Helium hopping between interstitial positions in rutile SnO2 (path: the lowest for long-range travel along one line, charge 0) was studied in HSE06 (remark: not checked against measurements), where its lowest principal value of the saddle's elastic dipole less the ground state's orientation average (positive if it expands the crystal) equals 0.3 eV, its middle principal value of the saddle's elastic dipole less the ground state's orientation average (positive if it expands the crystal) equals 0.8 eV and its highest principal value of the saddle's elastic dipole less the ground state's orientation average (positive if it expands the crystal) equals 0.8 eV.
initially bare amorphous InGaZnO4, after adsorbing 6.0 HBr per nm² (1.16 nm² cell) was studied in r2SCAN+rVV10 (remark: a rebuilt layer, which a real surface needn't reach; from a provisional projection; one patch of a glass that a learned potential made), where its mean ICOHP of the intact back bonds to Ga, In, Zn after the modification (surface O bonded to 1 H of the added atoms) equals -3.78 eV.
Within ωB97M-V with measured sublimation enthalpies and rev-vdW-DF2's formation energy of the solid, the reaction Ni(CH2CHCH2)Cp(g) + 3 SiH3N(CH3)2(g) → NiSi2(s) + CpH(g) + SiH3CH2CHCH2(g) + 3 HN(CH3)2(g) + H2(g) (remark: this method missed its lab check) is found to have a reaction enthalpy at 298 K of -1.74 eV.
A vanadium-on-titanium substitution in tetragonal TiSrO3 [I4/mcm, No. 140] (charge -1, spin 1, about C1 symmetry, nucleus: V with 6 O at 1.96 to 2.03 Å, part of the defect and with the most spin) was studied in PBEsol on HSE06 geometries (remark: not checked against measurements; some of the distortion may be the host's own), where its quadrupole coupling eQVzz/h of ⁵¹V equals 4.84 MHz.